First-principles data

* GeSeSnTe (010) (Cm, No. 8), thickness t = 10.4 Å: DFT-PBE electron affinity 4.01 eV
* BrCl₃Cs₂Rb₂ (Pmm2, No. 25), neutral Cs monovacancy (VCs) (site 2 of 2), 32-atom supercell at +0.8% (100) epitaxial strain, {110} in tetragonal indexing: DFT-PBE net spin moment of the cell 0.940 μB, largest spin moment on one atom 0.120 μB
* Pt, neutral monovacancy (VPt), 27 atoms per supercell: vdW-DF2 density of states within about 0.4 eV of the Fermi level 1.469 states/eV per atom
* CoSi₂, slab model of the (111) surface, ~9 Å thick: WC density of states within about 0.2 eV of the Fermi level 0.655 states/eV per atom
* ClCu-IV: DFT (LDA) computed widest gap near the Fermi level 0.527 eV, computed gap between filled and empty levels 0.527 eV [measured: ClCu (F-43m): band gap 3.3 eV (approximate)]
* PbSSnTe (112̄0) (R3m, No. 160), thickness t = 8.6 Å: WC ionization potential 4.56 eV
* Al₂S₃ (R3̄c, No. 167): r2SCAN+rVV10 bulk modulus 108 GPa
* Y2In2Al3GaO12 (R3): SevenNet-l3i5+D3(BJ) (machine-learned potential) elastic constant C44 73.03 GPa, highest zone-centre vibration of the computed cell 705.1 cm⁻¹, energy of mixing from YInGa2O6 and YInAl2O6 in the R3 structure 0.880 meV/atom, Poisson's ratio (Hill average) 0.314, longitudinal speed of sound in a polycrystal 7.037 km/s, transverse speed of sound in a polycrystal 3.666 km/s
* N₂TaZr (010) (C2/m, No. 12), thickness t = 7.6 Å: DFT-r2SCAN (remark: doubtful: it includes the strain energy of another functional's geometry) surface energy 2.46 J/m2
* GeHfO₈Ti₂ (P2/m, No. 10), neutral O monovacancy (VO) (next to 1 Hf and 2 Ti), 24-atom supercell, referenced to the pure elements: SevenNet-l3i5 (machine-learned potential) formation energy 5.15 eV
* N₃Ti₂V (I4/mmm, No. 139): DFT-r2SCAN density of states within about 0.2 eV of the Fermi level 0.519 states/eV per atom
* CdSb₂Sn (P3m1, No. 156): WC density of states within about 0.4 eV of the Fermi level 0.265 states/eV per atom
* CNa₄O₆Zr (100) (C2, No. 5), thickness t = 9.3 Å: PBE0@PBE computed smallest direct gap 5.238 eV
* S₂Ti (I4₁/amd, No. 141): PBEsol0 (remark: doubtful: the step to a band edge, which was taken from another method's bands, may not hold here) computed widest gap near the Fermi level 0.562 eV, computed gap between filled and empty levels 0.562 eV [measured: S2Ti (C6, P-3m1): optical gap 0.7 eV (298 K, Ti1+xS2, x near 0)]
* α-OSn (P4/nmm, No. 129), substitutional Al on the Sn site (AlSn), 1 in every 16 substituted: PBE+D3(BJ) lattice constant a 3.816 Å, lattice constant c 4.673 Å, mean distance from the doped site to its 4 nearest neighbours 1.831 Å, change in volume per atom -2.492 %
* BrPbS₂Sb (C2/m, No. 12), substitutional As on the S site (AsS) (4-fold site), 1 in every 12 substituted: DFT-r2SCAN lattice constant a 13.86 Å, lattice constant b 4.056 Å, lattice constant c 10.37 Å, mean distance from the doped site to its 4 nearest neighbours 2.841 Å, change in volume per atom 0.331 %